Within r2SCAN meta-GGA, Hf2CuGe4 [Cmcm] is found to have a Fermi-level density of states g(EF) in the presence of SOC of 0.26 per eV per atom.
CsPd2Hg [R-3m] was studied in r2SCAN meta-GGA, where its Fermi-level density of states g(EF) in the presence of SOC equals 0.29 per eV per atom.
Within r2SCAN meta-GGA, La3Pt2AuIn3 [P-62m] is found to have a Fermi-level density of states g(EF) in the presence of SOC of 0.53 per eV per atom.
Within r2SCAN meta-GGA, Ti2AuZn [P4/mmm] is found to have a Fermi-level density of states g(EF) in the presence of SOC of 0.59 per eV per atom.
Within r2SCAN meta-GGA, BaCa2MgAu4 [R-3m] is found to have a Fermi-level density of states g(EF) in the presence of SOC of 0.52 per eV per atom.
V4W3Mo [Pmmm] was studied in r2SCAN meta-GGA, where its Fermi-level density of states g(EF) in the presence of SOC equals 0.77 per eV per atom.
Within r2SCAN meta-GGA, zinc blende SnGe is found to have a Fermi-level density of states g(EF) in the presence of SOC of 0.001 per eV per atom.
Zr4GaC2Sb [P-6m2] was studied in r2SCAN meta-GGA, where its Fermi-level density of states g(EF) in the presence of SOC equals 0.39 per eV per atom.
Within r2SCAN meta-GGA, Ca3Pt4Zn7 [C2/m] is found to have a Fermi-level density of states g(EF) in the presence of SOC of 0.39 per eV per atom and a binding energy per atom relative to free atoms (SOC included) of 3.31 eV atom⁻¹.
Within r2SCAN meta-GGA, Hf2ZnGe4 [Cmcm] is found to have a Fermi-level density of states g(EF) in the presence of SOC of 0.20 per eV per atom.
Within r2SCAN meta-GGA, TiRuRhIr [Pmmm] is found to have a Fermi-level density of states g(EF) in the presence of SOC of 1.03 per eV per atom and a binding energy per atom relative to free atoms (SOC included) of 6.16 eV atom⁻¹.
SrPd4Bi [F-43m] was studied in r2SCAN meta-GGA, where its Fermi-level density of states g(EF) in the presence of SOC equals 0.75 per eV per atom.
Within r2SCAN meta-GGA, HfCu2 [P6/mmm] is found to have a Fermi-level density of states g(EF) in the presence of SOC of 0.43 per eV per atom and a binding energy per atom relative to free atoms (SOC included) of 4.74 eV atom⁻¹.
Ba8Ag2Au3 [Cmmm] was studied in r2SCAN meta-GGA, where its Fermi-level density of states g(EF) in the presence of SOC equals 0.86 per eV per atom.
Ta2Ru3In [P4/mmm] was studied in r2SCAN meta-GGA, where its Fermi-level density of states g(EF) in the presence of SOC equals 0.51 per eV per atom.
Ba4Pa3VO12 [Im-3m] was studied in r2SCAN meta-GGA, where its Fermi-level density of states g(EF) in the presence of SOC equals 0.65 per eV per atom.
Within r2SCAN meta-GGA, TiNi4Pt7 [P-1] is found to have a Fermi-level density of states g(EF) in the presence of SOC of 0.94 per eV per atom and a binding energy per atom relative to free atoms (SOC included) of 5.21 eV atom⁻¹.
Pd3PtSn [Pnma] was studied in r2SCAN meta-GGA, where its Fermi-level density of states g(EF) in the presence of SOC equals 0.39 per eV per atom.
Within r2SCAN meta-GGA, TaP4 [C2/c] is found to have a Fermi-level density of states g(EF) in the presence of SOC of 0.33 per eV per atom and a binding energy per atom relative to free atoms (SOC included) of 4.59 eV atom⁻¹.
HfZr2In [P4/mmm] was studied in r2SCAN meta-GGA, where its Fermi-level density of states g(EF) in the presence of SOC equals 0.93 per eV per atom.
Within r2SCAN meta-GGA, Hf6PtSe2 [P-62m] is found to have a Fermi-level density of states g(EF) in the presence of SOC of 0.44 per eV per atom.
Within r2SCAN meta-GGA, Ca2Pd4SnSb3 [P-4m2] is found to have a Fermi-level density of states g(EF) in the presence of SOC of 0.50 per eV per atom.
HgNb2Te4 [P3m1] was studied in r²SCAN+rVV10, where its Fermi-level density of states g(EF) in the presence of SOC equals 0.28 per eV per atom.
Within r2SCAN meta-GGA, Y2Pt3Ga5 [Cmc2_1] is found to have a Fermi-level density of states g(EF) in the presence of SOC of 0.40 per eV per atom.